Ir2Ag3Cu2 (space group C2/m) / MACE-MPA-0 (machine-learned potential) (remark: without LO-TO splitting) / highest optical phonon frequency at Γ 176 cm⁻¹
BeHg3S2Se2 (space group R3m) / DFT (PBEsol) (remark: without LO-TO splitting) / highest optical phonon frequency at Γ 588 cm⁻¹
LaPdAs (space group I41md) / HSE06 hybrid DFT (remark: without LO-TO splitting) / highest optical phonon frequency at Γ 232 cm⁻¹
YAg2In2 (space group I4/mmm) / HSE06 hybrid DFT (remark: without LO-TO splitting) / highest optical phonon frequency at Γ 197 cm⁻¹
Lu2ScO2 (space group I4/mmm) / HSE06 hybrid DFT (remark: without LO-TO splitting) / highest optical phonon frequency at Γ 583 cm⁻¹
YPd4Cu2Cd (space group R-3m) / PET-OMAD-S (machine-learned potential) (remark: without LO-TO splitting) / highest optical phonon frequency at Γ 202 cm⁻¹
KLaRu2O6 (space group P4/mmm) / SevenNet-l3i5 (machine-learned potential) (remark: without LO-TO splitting) / highest optical phonon frequency at Γ 583 cm⁻¹
PbSnZnS3 (space group I4mm) / DFT (PBEsol) (remark: without LO-TO splitting) / highest optical phonon frequency at Γ 319 cm⁻¹
Ti5MoSi2 (space group P-4m2) / PET-OMat-S (machine-learned potential) (remark: without LO-TO splitting) / highest optical phonon frequency at Γ 324 cm⁻¹
LaPtSnSi (space group Cmcm) / PET-OMat-S (machine-learned potential) (remark: without LO-TO splitting) / highest optical phonon frequency at Γ 320 cm⁻¹
MgNi5 (space group Cmmm) / SevenNet-0 (machine-learned potential) (remark: without LO-TO splitting) / highest optical phonon frequency at Γ 310 cm⁻¹
Zn9Se8 (space group Fm-3m) / SevenNet-l3i5 (machine-learned potential) (remark: without LO-TO splitting) / highest optical phonon frequency at Γ 203 cm⁻¹
magnesium indium telluride (space group Ama2) / DFT (PBEsol) (remark: without LO-TO splitting) / highest optical phonon frequency at Γ 271 cm⁻¹
USn (space group R-3m) / SOGGA (remark: without LO-TO splitting) / highest optical phonon frequency at Γ 158 cm⁻¹
Al2Ga2S5Se (space group C2) / PET-OMat-S+D3(BJ) (machine-learned potential) (remark: without LO-TO splitting) / highest optical phonon frequency at Γ 400 cm⁻¹
Cu8InSn2 (space group C2/m) / DFT (PBEsol) (remark: without LO-TO splitting) / highest optical phonon frequency at Γ 200 cm⁻¹
Co3Ga2Al2 (space group R-3m) / PET-OMat-S (machine-learned potential) (remark: without LO-TO splitting) / highest optical phonon frequency at Γ 355 cm⁻¹
W4N3 (space group Cmmm) / PET-MAD-S 1.6 (machine-learned potential) (remark: without LO-TO splitting) / highest optical phonon frequency at Γ 611 cm⁻¹
Y2Mg3Si2 (space group C2/m) / PET-OMat-S (machine-learned potential) (remark: without LO-TO splitting) / highest optical phonon frequency at Γ 385 cm⁻¹
Zn2Ga3AlIn2 (space group Immm) / DFT (PBEsol) (remark: without LO-TO splitting) / highest optical phonon frequency at Γ 182 cm⁻¹
La6P3As2Bi (space group C2/m) / PET-OMat-S (machine-learned potential) (remark: without LO-TO splitting) / highest optical phonon frequency at Γ 229 cm⁻¹
Cs2TaBr6 (space group Fm-3m) / HSE06 hybrid DFT (remark: doubtful: the result may have an error that comes from the set-up or the analysis; without LO-TO splitting) / highest optical phonon frequency at Γ 237 cm⁻¹
TiMnPt2 (space group P4/mmm) / DFT (PBEsol) (remark: without LO-TO splitting) / highest optical phonon frequency at Γ 246 cm⁻¹
Co4As4Te3Se (space group R3) / MACE-MPA-0 (machine-learned potential) (remark: without LO-TO splitting) / highest optical phonon frequency at Γ 246 cm⁻¹